Computed values

Compound, Symmetry, Method, Result
Pt₂Sr₅Zn₅, C2/m, r2SCAN, "ħω_p (intraband, unscreened) 3.35 eV; lowest bare plasma energy over all polarisations 2.98 eV; ħω of the lowest plasmon 8.07 eV; plasmonic figure of merit −ε′/ε″ at 633 nm 0.81; solar absorptivity of the opaque material 36 %; luminous transmittance of a 10 nm thick film 46 %"
AlGaMg, P6̄m2, r2SCAN, ε_2 at 3 eV excluding the intraband (Drude) term 11; ε_2 at 5 eV excluding the intraband (Drude) term 2.0